First-principles data

MACE-MPA-0 (machine-learned potential) predicts that Sc2GeHfO7 (Cm) has a bulk modulus B0 of 126 GPa.
SevenNet-l3i5+D3(BJ) (machine-learned potential) gives InGaSe2 (P-6m2) a bulk modulus B0 of 31 GPa.